{"formula": "ordered AlP0.5Sb0.5", "sg": "R3m, rhombohedral", "case": "under uniaxial strain of -3% in the [0001] direction, other dimensions fixed", "xc": "GLLB-SC", "hole eff. mass (directional harmonic avg.) [m0]": 0.259}
{"formula": "moschelite (HgI)", "sg": "I4/mmm", "xc": "vdW-DF-cx", "hole eff. mass (directional harmonic avg.) [m0]": 0.558}
{"formula": "AlGa2N4Y", "sg": "I-4, tetragonal", "case": "under uniaxial strain of +1.6% in the [001] direction", "xc": "optB88-vdW", "hole eff. mass (directional harmonic avg.) [m0]": 1.823}
{"formula": "As3CdCsO6", "sg": "R3, rhombohedral", "xc": "DFT-r2SCAN", "remark": "doubtful", "hole eff. mass (directional harmonic avg.) [m0]": 1.087}
{"formula": "rhombohedral KNbO3", "sg": "R3m, rhombohedral", "xc": "DFT-PBE", "remark": "doubtful", "hole eff. mass (directional harmonic avg.) [m0]": 1.748}
{"formula": "ordered Zr0.25Ti0.75O2", "sg": "Immm, orthorhombic", "case": "+1% isotropic strain within the (001) plane", "xc": "DFT-PBE", "hole eff. mass (directional harmonic avg.) [m0]": 2.260}
{"formula": "GaN8ScY6", "sg": "C2/m, monoclinic", "xc": "DFT-PBEsol", "remark": "doubtful: the gap is so narrow that the bands may be inverted", "hole eff. mass (directional harmonic avg.) [m0]": 0.414}
{"formula": "PtS6TiZr", "case": "2D form, +0.75% in-plane biaxial strain", "xc": "GLLB-SC", "hole eff. mass (directional harmonic avg.) [m0]": 0.455}
{"formula": "Sc7InN8", "sg": "C2/m", "xc": "DFT-PBEsol", "remark": "doubtful: the gap is so narrow that the bands may be inverted", "hole eff. mass (directional harmonic avg.) [m0]": 0.433}
{"formula": "CdPbTe2", "sg": "P3m1, trigonal", "xc": "vdW-DF-cx", "remark": "doubtful", "hole eff. mass (directional harmonic avg.) [m0]": 0.448}
{"formula": "CdMgTe2", "sg": "P3m1", "xc": "DFT-r2SCAN", "hole eff. mass (directional harmonic avg.) [m0]": 0.363}
{"formula": "GeN4Si2", "sg": "Pm, monoclinic", "case": "+1% isotropic strain within the (001) plane", "xc": "vdW-DF-cx", "hole eff. mass (directional harmonic avg.) [m0]": 1.127}
{"formula": "BrCrO", "case": "2D form, -1.5% in-plane biaxial strain", "xc": "PBE+U", "hole eff. mass (directional harmonic avg.) [m0]": 0.804, "largest local spin magnetic moment μ_spin [μB]": 2.990, "total energy per atom referenced to zero strain [meV/atom]": 5.236, "avg. in-plane σ_2D (tension > 0) [N/m]": -2.655}
{"formula": "PbZrO3", "sg": "Amm2", "case": "-2% biaxial strain in the (001) plane", "xc": "vdW-DF", "hole eff. mass (directional harmonic avg.) [m0]": 0.625}
{"formula": "anatase TiO2", "sg": "I41/amd", "case": "+0.8% biaxial strain in the (100) plane", "observed": "unstrained TiO2 (anatase, I41/amd): hole mass 0.8 m_e (298 K)", "xc": "GFN1-xTB (tight binding)", "remark": "doubtful", "hole eff. mass (directional harmonic avg.) [m0]": 1.165}
{"formula": "alpha-LiNOSi", "case": "under uniaxial strain of -2.4% in the [010] direction", "xc": "DFT-PBE", "hole eff. mass (directional harmonic avg.) [m0]": 2.261, "total energy per atom referenced to zero strain [meV/atom]": 2.867, "uniaxial stress σ (positive in tension) [GPa]": -3.834}
{"formula": "Cr2CuK3O8", "sg": "P-3m1, trigonal", "case": "lattice parameters set to K3NaCr2O8 values", "xc": "DFT-PBE", "remark": "doubtful", "hole eff. mass (directional harmonic avg.) [m0]": 7.779}
{"formula": "C2HfSi", "sg": "R3m, rhombohedral", "case": "under uniaxial strain of +1.5% in the [1-100] direction, other dimensions fixed", "xc": "DFT-r2SCAN", "hole eff. mass (directional harmonic avg.) [m0]": 1.063}
{"formula": "Hf2O8TiZr", "sg": "C222, orthorhombic", "case": "+1.5% isotropic strain within the (001) plane", "xc": "rev-vdW-DF2", "remark": "doubtful", "hole eff. mass (directional harmonic avg.) [m0]": 2.034}
{"formula": "Cd3TeO6", "sg": "P21/c", "case": "-3% biaxial strain in the (010) plane", "xc": "DFT-PBEsol", "hole eff. mass (directional harmonic avg.) [m0]": 1.421, "total energy per atom referenced to zero strain [meV/atom]": 14.93, "average in-plane normal stress (+ tensile, − compressive) [GPa]": -6.301}
{"formula": "AsIn6P5", "sg": "P-4m2, tetragonal", "xc": "DFT (LDA)", "hole eff. mass (directional harmonic avg.) [m0]": 0.085}
{"formula": "BiSe4Ta", "sg": "C2/c, monoclinic", "xc": "DFT-PBE", "hole eff. mass (directional harmonic avg.) [m0]": 0.381, "E − E(Cmmm) [meV/atom]": -130.1}
{"formula": "O4SnTe", "sg": "Cmmm, orthorhombic", "xc": "DFT-PBE", "hole eff. mass (directional harmonic avg.) [m0]": 0.619}
{"formula": "ordered Ga0.75Al0.25N", "sg": "R-3m, rhombohedral", "case": "-0.75% isotropic strain within the (0001) plane", "xc": "rVV10", "hole eff. mass (directional harmonic avg.) [m0]": 0.737}
{"formula": "HfO6SiSr2", "sg": "P4/mmm, tetragonal", "case": "under 5 GPa", "xc": "revPBE", "remark": "doubtful", "hole eff. mass (directional harmonic avg.) [m0]": 1.287}
{"formula": "LuO6Pb2Ta", "sg": "P4/mmm, tetragonal", "xc": "AM05", "remark": "doubtful", "hole eff. mass (directional harmonic avg.) [m0]": 0.804}
{"formula": "WMo3Te8", "sg": "Imm2", "xc": "DFT (LDA)", "hole eff. mass (directional harmonic avg.) [m0]": 1.355}
{"formula": "Al3GaIn2N6", "sg": "Cm, monoclinic", "case": "under uniaxial strain of +1.6% in the [010] direction", "xc": "DFT-PBEsol", "hole eff. mass (directional harmonic avg.) [m0]": 0.484, "total energy per atom referenced to zero strain [meV/atom]": 2.214, "uniaxial stress σ (positive in tension) [GPa]": 3.708}
{"formula": "CN8Si5", "sg": "R-3m, rhombohedral", "xc": "GFN1-xTB (tight binding)", "remark": "doubtful", "hole eff. mass (directional harmonic avg.) [m0]": 4.741}
{"formula": "Mg5ZnS6", "sg": "C2/m", "case": "+1% uniaxial strain along [100]", "xc": "WC", "hole eff. mass (directional harmonic avg.) [m0]": 0.706, "total energy per atom referenced to zero strain [meV/atom]": 0.692, "uniaxial stress σ (positive in tension) [GPa]": 1.249}
{"formula": "CsCl-type BrCs", "case": "under 3 GPa", "xc": "SCAN", "hole eff. mass (directional harmonic avg.) [m0]": 0.971}
{"formula": "GeHfN4Sn2", "sg": "Cm, monoclinic", "case": "under uniaxial strain of +1.5% in the [100] direction", "xc": "DFT-PBE", "hole eff. mass (directional harmonic avg.) [m0]": 0.593, "total energy per atom referenced to zero strain [meV/atom]": 1.475, "uniaxial stress σ (positive in tension) [GPa]": 2.102}